Simulation summary

Formula & Functional & Remark & Result \\
\hline
WB glass (atomic ratio W:B = 60:40) & r2SCAN & a learned potential made the glass; this method failed its lab check & total thermal conductivity (100 K) 1.93 W/(m K); total thermal conductivity (150 K) 2.71 W/(m K); total thermal conductivity (200 K) 3.46 W/(m K); total thermal conductivity (250 K) 4.18 W/(m K); total thermal conductivity (400 K) 6.32 W/(m K); total thermal conductivity (500 K) 7.76 W/(m K) \\
non-crystalline Zr–W–Cu–Si (65 at.% Zr, 14 at.% W, 12 at.% Cu and 9 at.% Si) & r2SCAN & a learned potential made the glass; this method failed its lab check & total thermal conductivity (100 K) 1.85 W/(m K); total thermal conductivity (150 K) 2.63 W/(m K); total thermal conductivity (200 K) 3.38 W/(m K); total thermal conductivity (250 K) 4.12 W/(m K); total thermal conductivity (400 K) 6.35 W/(m K); total thermal conductivity (500 K) 7.87 W/(m K) \\
amorphous Ni48B29P23 & r2SCAN & a learned potential made the glass; this method failed its lab check & total thermal conductivity (100 K) 1.59 W/(m K); total thermal conductivity (150 K) 2.28 W/(m K); total thermal conductivity (200 K) 2.94 W/(m K); total thermal conductivity (250 K) 3.57 W/(m K); total thermal conductivity (400 K) 5.41 W/(m K); total thermal conductivity (500 K) 6.63 W/(m K) \\
non-crystalline Zr–Cu–P (68 at.% Zr, 14 at.% Cu and 18 at.% P) & r2SCAN & a learned potential made the glass; this method failed its lab check & total thermal conductivity (600 K) 8.71 W/(m K) \\
amorphous Ta77Si23 & r2SCAN & a learned potential made the glass; this method failed its lab check & total thermal conductivity (100 K) 1.73 W/(m K); total thermal conductivity (150 K) 2.43 W/(m K); total thermal conductivity (200 K) 3.12 W/(m K); total thermal conductivity (250 K) 3.79 W/(m K); total thermal conductivity (400 K) 5.85 W/(m K); total thermal conductivity (500 K) 7.26 W/(m K) \\
non-crystalline W–Ta–B (58 at.% W, 15 at.% Ta and 27 at.% B) & r2SCAN & a learned potential made the glass; this method failed its lab check & total thermal conductivity (100 K) 1.88 W/(m K); total thermal conductivity (150 K) 2.66 W/(m K); total thermal conductivity (200 K) 3.39 W/(m K); total thermal conductivity (250 K) 4.11 W/(m K); total thermal conductivity (400 K) 6.29 W/(m K); total thermal conductivity (500 K) 7.79 W/(m K) \\
non-crystalline Cu–Zr (58.6 at.% Cu and 41.4 at.% Zr) & r2SCAN & a learned potential made the glass; this method failed its lab check & total thermal conductivity (600 K) 9.44 W/(m K) \\
non-crystalline Ta–Nb–Al (59 at.% Ta, 23 at.% Nb and 18 at.% Al) & r2SCAN & a learned potential made the glass; some cells are partly ordered; this method failed its lab check & total thermal conductivity (100 K) 2.02 W/(m K); total thermal conductivity (150 K) 2.89 W/(m K); total thermal conductivity (200 K) 3.74 W/(m K); total thermal conductivity (250 K) 4.59 W/(m K); total thermal conductivity (400 K) 7.14 W/(m K); total thermal conductivity (500 K) 8.84 W/(m K) \\
amorphous W76Zr24 & r2SCAN & a learned potential made the glass; some cells are partly ordered; this method failed its lab check & total thermal conductivity (100 K) 2.11 W/(m K); total thermal conductivity (150 K) 2.99 W/(m K); total thermal conductivity (200 K) 3.85 W/(m K); total thermal conductivity (250 K) 4.70 W/(m K); total thermal conductivity (400 K) 7.27 W/(m K); total thermal conductivity (500 K) 9.01 W/(m K) \\
non-crystalline W–Y–Al–Ta (51 at.% W, 20 at.% Y, 17 at.% Al and 12 at.% Ta) & r2SCAN & a learned potential made the glass; some cells are partly ordered; this method failed its lab check & total thermal conductivity (600 K) 8.48 W/(m K) \\
non-crystalline Zr–Nb–Si–P (62 at.% Zr, 22 at.% Nb, 6 at.% Si and 10 at.% P) & r2SCAN & a learned potential made the glass; this method failed its lab check & total thermal conductivity (100 K) 1.91 W/(m K); total thermal conductivity (150 K) 2.72 W/(m K); total thermal conductivity (200 K) 3.49 W/(m K); total thermal conductivity (250 K) 4.26 W/(m K); total thermal conductivity (400 K) 6.56 W/(m K); total thermal conductivity (500 K) 8.12 W/(m K) \\
amorphous Cu66Ni19P15 & r2SCAN & a learned potential made the glass; this method failed its lab check & total thermal conductivity (600 K) 12.5 W/(m K) \\